Simulation summary

Calculations on one CO2 molecule in a-SiO2 with a low mass density (at one cell's bottleneck, in a ring of 9 Si and 9 O atoms, centred 2.81 Å from the nearest atom of the undisturbed glass, closest contact O to O 2.72 Å) with r²SCAN+rVV10 (remark: the glass is a bond-switching model) yield a length of the hop over the barrier of 2.4 Å, a largest net move of an atom of the glass in the hop over the barrier of 0.1 Å, a barrier of that single hop from its shallower side (at coarser settings) of 0.08 eV and a barrier of that single hop from its deeper side (at coarser settings) of 0.10 eV.
With scalar-relativistic r²SCAN, we obtain for the isolated neutral Na–Ar diatomic system (lowest electronic state found, classical scattering by the repulsive part of the potential, Na striking Ar at rest, by laboratory energy) (remark: not checked against measurements) a nuclear stopping cross section (at 158 eV) of 208 eV Å², a nuclear stopping cross section (at 473 eV) of 318 eV Å², a nuclear stopping cross section (at 1575 eV) of 489 eV Å² and a nuclear stopping cross section (at 4726 eV) of 587 eV Å².
Calculations on beryllium substituting for silicon in 4H-SiC (on the 2b site with 4 C neighbours at a mean 1.89 Å) with HSE06 (remark: may be too deep; a lower state may be missing) yield an emission width at 300 K (electron capture at charge -1) of 0.55 eV.
With HSE06 on r²SCAN geometries, we obtain for a Zn atom (bonded to 3 O; to 4 O without the defect; 3.00 Å from the defect) at an O vacancy (charge +2; the missing O was bonded to 2 Ga and 1 Zn; nearest metals Ga at 2.5 Å, Ga at 2.9 Å, Zn at 3.0 Å, Ga at 3.6 Å and In at 3.8 Å) in reduced-density amorphous InGaZnO4 (ρ = 4.75 g cm⁻³) (remark: such values missed their lab check; a learned potential made the glass) a quadrupole coupling C_Q of ⁶⁷Zn of 50.2 MHz.
Calculations on MgO in the B1 (NaCl) phase ((001) film clamped to the lattice of NbN, space group I4/mmm, pseudocubic axes a ≤ b) with PBEsol (remark: the same calculation in PBEsol on the r2SCAN+rVV10 structure missed its lab check) yield an optical permittivity along a of 3.30, an optical permittivity along b of 3.30 and an optical permittivity along c of 3.15.
Calculations on hexagonal wurtzite AlN with a cation-site Zn fraction of 8.33% and an anion-site O fraction of 8.33% (stress-free, one quasi-random Al44Zn4N44O4 cell, single domain) with r²SCAN+rVV10 (remark: this method missed its lab check) yield a piezoelectric constant d33 of 5.2 pm/V, a piezoelectric constant d31 of -2.1 pm/V, a piezoelectric constant d15 of -2.9 pm/V and a piezoelectric constant d33,f of a clamped film (along c) of 3.92 pm/V.
Calculations on neutral Ge–Si bond hydrolysis in GeH(GeH3)2–SiH3 (SiGe cluster model) in water (3 further explicit waters, in pure water, direct path with no adduct) with r²SCAN-D4/SMD//B3LYP-D4 (remark: this method missed its lab check; the change with temperature is unreliable; ωB97M-V's barriers for Ge and SiGe are far above those from measured etch rates) yield a log10 of the Eyring rate per bond in s⁻¹ (80 °C, in pure water) of -18.7 and a log10 of the Eyring rate per bond in s⁻¹ (160 °C, in pure water) of -14.1.
With PBE0-D3(BJ)//ωB97X-D3(BJ), we obtain for the abstraction reaction SiH2Cl2 + H → SiHCl2 + H2 in the gas phase (remark: the same calculation in ωB97M-V missed its lab check on activation energies) an activation enthalpy at 298 K (from separated reactants, doublet path) of -0.1 kJ/mol.
Calculations on the aqueous cleavage of the Si-O bond of Si(CH2NH2)(OH)2-OSiH3 (a cluster model of a low-k film or a silane's monolayer) by F⁻ (3 further explicit waters, etchant at 1 mol/L, associative path) with ωB97M-V/C-PCM//B3LYP-D4 (remark: this method missed its lab check) yield a Gibbs energy of the reactant complex relative to the separated reactants (25 °C) of -24.8 kJ/mol, a Gibbs energy of the first transition state relative to the separated reactants (Si-F forms, 25 °C) of -4.7 kJ/mol, a Gibbs energy of the intermediate relative to the separated reactants (adduct, 25 °C) of -17.5 kJ/mol, a Gibbs energy of the second transition state relative to the separated reactants (Si-O breaks, 25 °C) of 14.3 kJ/mol and a Gibbs energy of the product complex relative to the separated reactants (25 °C) of -11.3 kJ/mol.
With B2GP-PLYP-D3(BJ)//ωB97X-D3(BJ), we obtain for dissociative electron attachment to gas-phase TaF5(THF) yielding F⁻ and TaF4(THF) (thf: tetrahydrofuran) (remark: not checked against measurements) a thermochemical threshold energy at 0 K of 3.05 eV.
Calculations on Ge on Si's site in beta-Si3N4 [P63/m] (in its lowest form at each charge) with HSE06 (remark: not checked against measurements) yield a change in formation energy at a hydrostatic volume change of -1.5% (charge -2, Fermi level at the valence band top) of 150 meV, a change in formation energy at a hydrostatic volume change of +1.5% (charge -2, Fermi level at the valence band top) of -164 meV, a change in formation energy at -2% biaxial strain in the (001) plane (charge -2, Fermi level at the valence band top) of 419 meV, a change in formation energy at +2% biaxial strain in the (001) plane (charge -2, Fermi level at the valence band top) of -549 meV, a change in formation energy at -1% strain under uniaxial stress along [100] in the most favourable orientation (charge -2, Fermi level at the valence band top) of -34 meV and a change in formation energy at +1% strain under uniaxial stress along [100] in the most favourable orientation (charge -2, Fermi level at the valence band top) of -161 meV.
With r2SCAN, we obtain for a Ga atom (bonded to 5 O; to 4 O without the defect; 2.54 Å from the defect) at interstitial H (charge -1; as a hydroxyl; nearest metals Ga at 2.5 Å, In at 2.7 Å, Ga at 2.8 Å, In at 3.1 Å and Ga at 3.3 Å) in amorphous indium gallium oxide with an atomic In:Ga ratio of 1:1 (remark: such values missed their lab check; a learned potential made the glass; it may ionize in a larger cell; metals trap two of the electrons, and in HSE06 such forms are almost never as stable as charge +1; includes a lasting rearrangement of the glass) a quadrupole coupling C_Q of ⁷¹Ga of -16.5 MHz and a field-gradient asymmetry η of 0.63.
With RPBE//rev-vdW-DF2, we obtain for CH2C(C)C(C)CH2 adsorbed on O-precovered Ru(0001) with 11.8 O atoms per nm² (1.02 nm² cell) (remark: the same calculation in rev-vdW-DF2 missed its lab check on clean surfaces) a formation energy (against CH4(g) and H2(g)) of 9.79 eV and a change in adsorption energy from the clean surface (positive if weaker) of 2.28 eV.
Calculations on (Zn, La) co-substituted perovskite SrTiO3 (1 Zn on Ti sites and 2 La on Sr sites per 4 formula units) (lowest arrangement found, stress-free, space group P1) with PBEsol (remark: not checked against measurements) yield a lowest zone-center optical phonon (20-atom cell, no LO-TO splitting) of 74 cm-1 and a highest zone-center optical phonon (20-atom cell, no LO-TO splitting) of 770 cm-1.
With transition-state theory with Eckart tunneling on PW6B95-D3(BJ)//ωB97X-D3(BJ), we obtain for the gas-phase oxidative addition Ru(C2H5)Cp(CO) + CH3OH → RuH(C2H5)(CH3O)Cp(CO) (remark: the same calculation in ωB97M-V missed its lab check on rates; may be far slower at low pressure) a log10 of the rate constant in cm³ molecule⁻¹ s⁻¹ (100 °C, high-pressure limit) of -28.5, a log10 of the rate constant in cm³ molecule⁻¹ s⁻¹ (200 °C, high-pressure limit) of -25.6, a log10 of the rate constant in cm³ molecule⁻¹ s⁻¹ (300 °C, high-pressure limit) of -23.7 and a log10 of the rate constant in cm³ molecule⁻¹ s⁻¹ (400 °C, high-pressure limit) of -22.3.
With PBE0-D3(BJ)//ωB97X-D3(BJ), we obtain for the reaction RhH(PF3)(g) → Rh(PF3)(g) + H(g) (remark: not checked against measurements) a bond dissociation energy at 0 K of 2.66 eV.